With r²SCAN, we obtain for a (110) slab of Ti4AgZn intermetallic (about 8 Å thick) (remark: doubtful: the cells may be in different spin or electronic states, so their differences needn't come from the stated change) a work function of 4.23 eV.

With r2SCAN+rVV10, we obtain for the (110) surface plane of Zr2Pt2GaBi intermetallic (space group #122) (8.9 Å film) a work function of 4.01 eV.

With vdW-DF3-opt1, we obtain for the (11-20) surface of PdNiSn2 (space group P-3m1) (8.0 Å film) a work function of 4.66 eV.

Calculations on the (110) surface plane of Ti4VGa5 intermetallic (space group #123) (3.9 Å film) with r²SCAN yield a work function of 3.87 eV.

With GGA-PBEsol, we obtain for the (110) surface plane of IrCoGa2 intermetallic (space group #123) (4.2 Å film) a work function of 4.89 eV.

With r²SCAN, we obtain for the (0001) surface plane of Nb2W5 intermetallic (space group #166) (12.9 Å film) a work function of 4.22 eV.

With GGA-PBEsol, we obtain for the (100) surface plane of nickel zinc oxide Ni4ZnO5 (space group #12) (8.5 Å film) (remark: not the ground state) a work function of 5.96 eV.

Calculations on the (100) surface plane of Sc2ZnAl2 intermetallic (space group #127) (9.8 Å film) with SG4 yield a work function of 3.45 eV.

Calculations on the (010) surface plane of scandium aluminum germanide ScAlGe (space group #63) (9.8 Å film) with r²SCAN yield a work function of 2.85 eV.

With GGA-PBEsol, we obtain for the (010) surface plane of Ta5Sn intermetallic (space group #65) (13.7 Å film) a work function of 5.05 eV.

With SCAN+rVV10, we obtain for the (10-10) surface plane of yttrium palladium silicide YPd2Si (space group #194) (3.7 Å film) a work function of 3.63 eV.

Calculations on the (110) surface plane of cobalt zinc germanide Co2ZnGe (space group #123) (4.0 Å film) with r²SCAN yield a work function of 4.59 eV.